Calculated properties

Calculations on the (001) surface of rock-salt PbTe (Fm-3m) (12.9 Å film) with PBEsol yield a mean distance to the nearest neighbour of 3.058 Å, a distance between the film's outermost nuclei of 9.769 Å and a shortest distance between two atoms of 3.038 Å.

With PBEsol, we obtain for the (100) facet of ε-Au3In (t_film = 9.4 Å) a mean distance to the nearest neighbour of 2.896 Å, a distance between the film's outermost nuclei of 7.446 Å and a shortest distance between two atoms of 2.881 Å.

Calculations on the (11-20) facet of delafossite LaCuO2 (t_film = 5.7 Å) with PBEsol yield a mean distance to the nearest neighbour of 1.920 Å, a distance between the film's outermost nuclei of 3.623 Å and a shortest distance between two atoms of 1.790 Å.

With PBEsol, we obtain for the (010) facet of SnGeO4 (Cmmm) (t_film = 13.1 Å) a mean distance to the nearest neighbour of 1.933 Å, a distance between the film's outermost nuclei of 12.46 Å and a shortest distance between two atoms of 1.850 Å.

Calculations on the (010) facet of OsSe2 (Pnnm) (t_film = 14.9 Å) with PBEsol yield a mean distance to the nearest neighbour of 2.417 Å, a distance between the film's outermost nuclei of 13.54 Å and a shortest distance between two atoms of 2.319 Å.

Calculations on a 2D form of MoReS2Te2 (Cm) (number of layers: 1) with PBE+D3(BJ) yield a mean distance to the nearest neighbour of 2.494 Å, a height between the outermost atoms of 3.623 Å, a lattice constant a of 3.247 Å and a lattice constant b of 5.731 Å.

Calculations on a 2D form of W2SSe3 (P2/m) (layer count 2) with PBE+D3(BJ) yield a mean distance to the nearest neighbour of 2.472 Å, a height between the outermost atoms of 9.680 Å and a mean spacing of the layers of 6.299 Å.

With PBE, we obtain for the (110) facet of cubic AlAs (t_film = 14.2 Å) a mean distance to the nearest neighbour of 2.466 Å, a distance between the film's outermost nuclei of 12.62 Å and a shortest distance between two atoms of 2.444 Å.

With PBEsol, we obtain for the (110) facet of pyrite-type ZnSe2 (t_film = 6.6 Å) a mean distance to the nearest neighbour of 2.434 Å, a distance between the film's outermost nuclei of 6.384 Å and a shortest distance between two atoms of 2.401 Å.

With PBE, we obtain for the (100) facet of PtCuAl4 (I422) (t_film = 6.1 Å) a mean distance to the nearest neighbour of 2.514 Å, a distance between the film's outermost nuclei of 4.873 Å and a shortest distance between two atoms of 2.496 Å.

Calculations on a 2D form of Bi2Te3-type In2Te3 (R-3m) (layer count 2) with PBE+D3(BJ) yield a mean distance to the nearest neighbour of 2.937 Å, a height between the outermost atoms of 16.32 Å and a mean spacing of the layers of 9.397 Å.

With rev-vdW-DF2, we obtain for a 2D form of CrAsSe4 (P2/m) (layer count 2) a mean distance to the nearest neighbour of 2.483 Å, a height between the outermost atoms of 8.732 Å and a mean spacing of the layers of 5.742 Å.

Calculations on the (010) surface of Ag2CuSn (Pm) (6.9 Å film) with PBEsol yield a mean distance to the nearest neighbour of 2.735 Å, a distance between the film's outermost nuclei of 4.914 Å and a shortest distance between two atoms of 2.629 Å.

With PBEsol, we obtain for the (100) surface of β-Ga2O3 (C2/m) (17.9 Å film) a mean distance to the nearest neighbour of 1.867 Å, a distance between the film's outermost nuclei of 16.04 Å and a shortest distance between two atoms of 1.829 Å.

With PBEsol, we obtain for the (110) facet of Ni2ZnCu (Fm-3m) (t_film = 4.0 Å) a mean distance to the nearest neighbour of 2.404 Å, a distance between the film's outermost nuclei of 2.497 Å and a shortest distance between two atoms of 2.395 Å.

Calculations on the (101) facet of Ta2Si (I4/mcm) (t_film = 9.7 Å) with PBEsol yield a mean distance to the nearest neighbour of 2.565 Å, a distance between the film's outermost nuclei of 8.166 Å and a shortest distance between two atoms of 2.511 Å.

With r2SCAN, we obtain for the (100) surface of PaSb2 (P4/nmm) (10.7 Å film) a mean distance to the nearest neighbour of 3.073 Å, a distance between the film's outermost nuclei of 9.084 Å and a shortest distance between two atoms of 3.002 Å.

With LDA, we obtain for the (001) facet of pyrite FeS2 (Pa-3) (t_film = 10.6 Å) (remark: doubtful) a mean distance to the nearest neighbour of 2.145 Å, a distance between the film's outermost nuclei of 9.095 Å and a shortest distance between two atoms of 2.091 Å.

Calculations on the (110) facet of cubic TaC (t_film = 4.7 Å) with PBEsol yield a mean distance to the nearest neighbour of 2.170 Å, a distance between the film's outermost nuclei of 3.165 Å and a shortest distance between two atoms of 2.113 Å.

Calculations on the (11-20) surface of AgCuCl2 (P3m1) (7.9 Å film) with PBE yield a mean distance to the nearest neighbour of 2.334 Å, a distance between the film's outermost nuclei of 6.202 Å and a shortest distance between two atoms of 2.223 Å.

With PBE, we obtain for the (11-20) facet of W6Mo (R-3) (t_film = 17.9 Å) a mean distance to the nearest neighbour of 2.678 Å, a distance between the film's outermost nuclei of 16.61 Å and a shortest distance between two atoms of 2.518 Å.

Calculations on the (0001) surface of Mn3Sn (P63/mmc) (6.4 Å film) with PBEsol yield a mean distance to the nearest neighbour of 2.530 Å, a distance between the film's outermost nuclei of 4.739 Å and a shortest distance between two atoms of 2.481 Å.

Calculations on the (11-20) facet of HfZrN2 (P-6m2) (t_film = 7.9 Å) with PBE yield a mean distance to the nearest neighbour of 2.170 Å, a distance between the film's outermost nuclei of 6.329 Å and a shortest distance between two atoms of 2.070 Å.

Calculations on the (110) facet of zinc-blende GaAs (t_film = 18.3 Å) with PBE yield a mean distance to the nearest neighbour of 2.487 Å, a distance between the film's outermost nuclei of 16.80 Å and a shortest distance between two atoms of 2.465 Å.